Simulation summary

Calculations on GaHTe [Cm, no. 8] with r²SCAN yield a r2SCAN gap without SOC of 1.58 eV.